Simulation summary

Compound	Symmetry	Theory	net magnetization per magnetic atom after relaxation of the spin directions [μB]
Ru3Ca2O8	C2/m	DFT (r2SCAN)	0.00
Rh2Ga2FeCu3O9	P-6m2	r²SCAN+U	0.00